| Crystal | Case | Method | Hirshfeld charge on the Mo in the product [e] | Hirshfeld charge on the Si in the product [e] |
|---|---|---|---|---|
| gas-phase addition MoO2(acac)2 + SiH2Cl2 → MoO(SiH2ClO)(acac)2Cl | acac: acetylacetonate | ωB97X-V | 0.97 | 0.40 |